Computed values

According to DFT-r2SCAN, IrHfCa in P4/nmm, tetragonal has a calculated band gap of 0.0 eV. According to MACE-MPA-0 (machine-learned potential), Fe3Ge in Fm-3m (+1% biaxial strain in the (110) plane) has a lowest ω$_{opt}$(Γ) (< 0 if imaginary) of 184.2 cm⁻¹. At the PET-MAD-S 1.6 (machine-learned potential) level, rock-salt ScN in Fm-3m (+1.5% uniaxial strain along [111]) shows a strain energy of 3.173 meV atom⁻¹ and a uniaxial tensile stress (negative in compression) of 6.024 GPa. At the DFT-r2SCAN level, Nb3Pd in Cmmm shows a ⟨v$_F$⟩ of 4.744 10⁵ m/s, a polarization-averaged intraband plasma energy of 6.049 eV, an orientation-averaged ρλ product of 7.961 10⁻¹⁶ Ω m² and a ΔE relative to Pm$\bar{3}$n of -10.95 meV atom⁻¹.